Crystal  Symmetry  Case  Functional  ⟨d⟩ from the doped site to its 2 NNs [angstrom]  Atomic volume change ΔΩ/Ω0 [%]
S  No. 154  Sb_{S} center, 1 out of 27  DFT-PBE  2.466  3.058
Y-123 (YBa2Cu3O7)  -  Cl_{O} center (site 2 of 4), 7.14% Cl substitution  DFT-PBE  2.321  15.66